DFT results

Formula & Symmetry & Method & Logarithmic volume derivative of the magnetic moment & Bulk modulus of elasticity [GPa] \\
\hline
RuMnAs₂ & No. 31 & r²SCAN & 0.99 & 116 \\